Calculated properties

Within r²SCAN molecular dynamics, the recoil ejection of NH2 from the surface of NH₂,H-passivated GaN(101̄0) (1 NH₂ per outermost Ga, 1 H per outermost N) (COM kick to NH₂ along the outward normal, E_recoil = 4.192 eV, 1 N-Ga bond to slab, group's N at depth 0.73 Å from topmost atom, A_cell = 0.99 nm², T = 0 K, one run) is found to have a m(NH₂) within the atomic spheres at t = 7.94 fs of 0.00 μ_B, a m(NH₂) within the atomic spheres at t = 16.9 fs of 0.00 μ_B, a m(NH₂) within the atomic spheres at t = 30.4 fs of 0.40 μ_B, a m(NH₂) within the atomic spheres at t = 48.4 fs of 0.54 μ_B, a m(NH₂) within the atomic spheres at t = 70.9 fs of 0.58 μ_B and a m(NH₂) within the atomic spheres at t = 97.9 fs of 0.60 μ_B.
The band of the O-H stretch of OH bonded to Hf and In (one mode per cell) at the reacting site after the step O-HfCl3* + H2O → O-HfCl2(OH)* + HCl (earlier: HfCl4 binds at O-H and loses Cl as HCl) on InGaZnO₄ (amorphous, surface OH: 6.9 nm⁻²) (cell area 1.2 nm²) was studied in r²SCAN+rVV10 (remark: not checked against measurements; one small patch, and a learned potential made the glass; other bonds also changed, which the equation doesn't show; the product may have lower forms), where its infrared intensity I⊥ (per cell, field perpendicular to the surface plane) equals 40 km/mol.
The removal of one surface atom as ZrO(g) on ZrN (100) surface, bare before adsorption, with 1.2 × 10¹⁴ O atoms/cm² adsorbed (0.84 nm² surface cell) was studied in rev-vdW-DF2//r²SCAN+rVV10 (remark: not checked against measurements; a rebuilt layer, which a real surface needn't reach; an upper bound), where its ΔE_rem (minimum over sites found, any ligands supplied by the surface) equals 7.28 eV.
titanium-doped germanium (Fd-3m) with a substitutional dopant concentration of 3.4×10²⁰ cm⁻³ (0.781 at.%) (regularly spaced neutral dopants, constrained to the pristine r2SCAN cell, no SO coupling, CBM assigned to the L point) was studied in HSE06 on r²SCAN geometries (remark: not checked against measurements), where its E(lowest split CBM level, doped) − E_CBM(undoped) equals 0.015 eV, its spectral weight carried by the lowest level arising from the conduction-band-edge splitting equals 73 %, its conduction band edge shift ΔEc on doping (second-lowest split level) equals 0.130 eV and its spectral weight (split conduction band edge, 2nd-lowest level) equals 16 %.
Within DFT (r2SCAN), an O atom (bonded to 1 In, 1 Ga and 1 Zn; 3.20 Å from the defect) at interstitial H (charge +1; as a hydroxyl; nearest metals Ga at 2.3 Å, Zn at 2.5 Å, Ga at 2.7 Å, In at 2.7 Å and Ga at 3.0 Å) in amorphous In-Ga-Zn-O (In:Ga:Zn = 3:2:1) (remark: such values missed their lab check; a learned potential made the glass) is found to have a C_Q (e²qQ/h) of ¹⁷O of 4.94 MHz and an asymmetry parameter η of the electric field gradient tensor of 0.65.
The Ca–C complex (Ca(Zr)–C(O)) in baddeleyite (ZrO₂) (charge -1, spin 1/2, on the O site with 3 Zr at a mean 2.09 Å, about C1 symmetry, nucleus: Zr with 7 O at 2.05 to 2.27 Å, 3.13 Å from the atom with the most spin) was studied in DD-PBE0 on HSE06 geometries (remark: the isotropic part is numerically unsure by about 3 MHz; the isotropic part lacks core polarization), where its a_iso(⁹¹Zr) equals -16.2 MHz.
The H–S complex (Hᵢ–S(As)) in ZB GaAs (charge 0, C3v symmetry, local vibrational mode: the 3rd highest of 4, 2-fold degenerate) was studied in DFT (r2SCAN) (remark: may lie within the host's longitudinal optical band), where its harmonic frequency ω equals 297 cm⁻¹, its harmonic frequency calculated in the 64-atom host supercell with one k-point equals 301 cm⁻¹ and its harmonic vibrational wavenumber after ³²S → ³⁴S isotopic substitution at the S atom of the defect equals 294 cm⁻¹.
The etch step (*N)SiF3 + HCl(g) → *NH + SiClF3(g) (HCl breaking the last Si-N back bond; once the site has reacted with 2 HF) on a-Si₃N₄ (NH₂ areal density = 4.3 nm⁻², NH areal density = 4.3 nm⁻²) (reaction site: Si, initial bonds to F: 1.57, 1.58 and 1.59 Å, to N: 1.68 Å, bond broken: 1.68 Å, cell area: 1.16 nm²) was studied in rev-vdW-DF2//r²SCAN+rVV10 (remark: not checked against measurements; its edge-sharing tetrahedra may be unusually reactive; one patch of a glass that a learned potential made; one site of one small amorphous model; the reference surface relaxed to a lower form; the surface is metastable, as it has a lower form), where its ΔE_rxn with reactants and products at infinite separation equals 0.07 eV and its reaction energy from separated reactants to adsorbed products equals -0.09 eV.
the reaction Ta(NH2)Cp2* + H* → Ta(NH2)(Cp)* + CpH* on N-terminated ε-TaN(10-11) was studied in RPBE//rev-vdW-DF2 (remark: only an estimate, as no saddle converged), where its ΔE‡ from the separately adsorbed reactants equals 1.50 eV.
One He atom in amorphous-phase In₂O₃ (static geometry at the minimum-energy site of one simulation cell, centre 2.6 Å from the closest atom of the guest-free glass, closest contact He···O = 2.62 Å) was studied in r²SCAN+rVV10 (remark: a learned potential made the glass), where its Bader topological charge of He equals -0.03 e, its largest single-atom displacement of the glass network equals 0.04 angstrom and its glass-network distortion energy ΔE_dist equals 0.01 eV.
Within DFT (r2SCAN), Re diffusing by the vacancy mechanism in NbC (space group Fm3̄m) (on the Nb sublattice, in a pair with one Nb vacancy) (remark: not checked against measurements; activation energies built on it missed their lab check) is found to have a migration energy for three-dimensional diffusion of 4.32 eV and a maximum saddle-point energy of the dopant-moving jumps, with the lowest dopant–vacancy pair as zero of 3.64 eV.
Within harmonic transition-state theory on rev-vdW-DF2, the reaction IrCl(CO)3* → IrCl(CO)2* + CO* on Si-terminated IrSi(011) (axes b < a < c) precovered with 7.6 CH3 per nm² (1.57 nm² cell) (remark: this method missed its lab check on clean surfaces' barriers; the layer rearranges into a higher form than its reference, and a lower one may exist; any barrier to entering the layer is left out; may be too fast, as any rise to the separated fragments isn't counted) is found to have a log10(sr) at 300 °C, with sr the reactive sticking coefficient without blocking by the layer of -9.1.
The reaction Ga* + 3 F* + 3 Zn(C2H5)2(g) → Ga vacancy + Ga(C2H5)3(g) + 3 ZnF(C2H5)(g) at a top Ga atom (originally bonded to 5 F) on 5-coordinated surface site of GaF₃ (011̄2) (2.01 nm² surface cell) was studied in rev-vdW-DF2//r²SCAN+rVV10 (remark: r2SCAN+rVV10 missed its lab check on which materials etch), where its overall reaction energy, normalised to the number of atoms removed equals 2.92 eV.
a single Cu adatom on Al(111) with Zr in a quarter of its top layer was studied in r²SCAN+rVV10 (remark: not checked against measurements; the adatom is metastable, as it's lower once it enters or rearranges the surface; the added element's arrangement is assumed), where its adatom migration barrier for hopping in the most favorable direction equals 0.148 eV.
Within r²SCAN ΔSCF, a Ga atom (with a share of the trapped electrons; neighbours O at 1.88, 1.90 and 1.93 Å; nearest metal In at 2.70 Å; 1.42 Å from the defect) at an O vacancy (charge 0; the missing O was bonded to 1 In and 3 Ga; nearest metals Ga at 1.4 Å, In at 2.0 Å, Ga at 2.3 Å, Ga at 2.6 Å and Ga at 3.5 Å) in amorphous In-Ga-Zn-O (In:Ga:Zn = 1:2:1) (remark: not checked against measurements; a learned potential made the glass) is found to have a Ga 2p chemical shift in binding energy, referenced to the average of all Ga sites in the defect-free film of -0.23 eV.
Within r²SCAN on PBEsol geometries, random substitution of titanium by iridium in TiSi₂ (space group Fddd) (36% of Ti sites, equivalent to 11.9 per 100 total lattice sites) (remark: a cell changed shape, which a film might not allow) is found to have an estimated relative weight of Ti states in the Fermi-level PDOS of 56 %, an estimated relative weight of Si states in the Fermi-level PDOS of 21 % and an estimated relative weight of Ir states in the Fermi-level PDOS of 23 %.
Within RPBE//rev-vdW-DF2, HI(ads) → H(ads) + I(ads) on Mo(110) at 6.2 nm⁻² Br precoverage (surface cell area 1.12 nm²) (remark: the saddle is mainly another motion than the bond's breaking; the reactant is unbound in this method, so this means little) is found to have a reaction barrier measured from the adsorbed reactant of 0.09 eV.
Within DFT (PBEsol), the band of the bend of OH bonded to Si (the higher in wavenumber of 2 such; one mode per cell) at the reacting site before the step O-H* + SiMe3Cl → O-SiMe3* + HCl on SiO₂ (amorphous, surface OH: 4.1 nm⁻²) (cell area 1.5 nm²) (remark: not checked against measurements; one small patch, and a learned potential made the glass; rough, from few k-points) is found to have an IR intensity per cell summed over both in-plane directions of 180 km/mol.
A Co interstitial defect (Coᵢ) in ordered GeSe₀.₇₅S₀.₂₅ (space group P1̄) (ordered phase of the alloy) was studied in DD-RSH-CAM (remark: a lower state may be missing; a less sure level; less sure for a partly filled d or f shell; a charge may not be stable; this method missed its lab check), where its charge-state transition level (+2/+1) referenced to the VBM equals 1.05 eV and its charge-state transition level (+2/+1) under the CBM equals 0.36 eV.
Within r²SCAN+rVV10, the reaction Si2H6(g) → SiH3* + SiH3* (dissociative adsorption; the two halves go to the two atoms of one dimer) at whichever two nearby dimer atoms give the lowest path (bare Ge and bare Ge) on clean Ge(001)-2×1 at an in-plane strain of −3.0% (2.41 nm² surface cell) is found to have a ZPE(TS) − ZPE(adsorbed state) of -0.05 eV, a ΔE_ZPE of the TS with respect to the separated reactants of -0.04 eV, a ZPE shift of the initial-state adsorption energy (before reaction) of 0.01 eV and a zero-point energy correction to the reaction energy from the separated reactants to the product of 0.04 eV.
Within a mean-field microkinetic model on RPBE//rev-vdW-DF2 (worse than guessing on published processes), thermal ALD of CoSi₂ on Co/Si-terminated CoSi₂(110) using Co(acac)2 followed by SiH₃N(CH₃)₂ (doses: 10 Pa for 2 s then 100 Pa for 10 s, with 5 s purges, acac: acetylacetonate) (remark: this model missed its lab check; the model has no sink for the precursor's carbon, so any that stays limits growth; saturation is unsure, as dense layers rebuild the surface; no growth of CoSi2, with solid C favoured; that may be false, as this functional puts deposition too far uphill; not yet steady) is found to have a net Co atom uptake per ALD cycle at 100 °C of 0.045 atoms/nm², a net Si atom uptake per ALD cycle at 100 °C of 0.092 atoms/nm², a net Co atom uptake per ALD cycle at 200 °C of 0.0072 atoms/nm² and a net Si atom uptake per ALD cycle at 200 °C of 0.014 atoms/nm².
the reaction CH3CH2C* → CH3CHC* + H* on Al/Cu-terminated θ-CuAl2(101) was studied in harmonic transition-state theory on RPBE//rev-vdW-DF2, where its log₁₀ of the forward rate constant kf (s⁻¹) at 200 °C equals 1.8, its log₁₀ of the forward rate constant kf (s⁻¹) at 300 °C equals 3.7, its log₁₀ of the forward rate constant kf (s⁻¹) at 400 °C equals 5.1 and its 300 °C reverse rate constant per site at unit coverages, log10(k/s⁻¹) equals 3.3.
Within DFT (PBEsol), a Cl interstitial defect (Clᵢ) in zinc-blende GaP (space group F4̄3m) (in the most stable geometry along its diffusion pathway) (remark: a rival form or path lies close; not checked against measurements) is found to have a relaxation volume ΔV_rel of the -1 charge state, Fermi energy at the valence band edge of 24.6 Å3 and a defect relaxation volume in charge state -1 at EF = E_CBM of 28.0 Å3.
the transfer of one hydrogen atom from AlH(CH₃)₂* to the surface, leaving Al(CH₃)₂*, on RhAl(110) (Al/Rh-terminated, 7.9 preadsorbed CH₃/nm²) (surface cell area 1.01 nm²) was studied in r²SCAN+rVV10//rev-vdW-DF2 (remark: this method puts whole depositions too far uphill), where its reaction energy for separately adsorbed reactants and products equals -0.90 eV.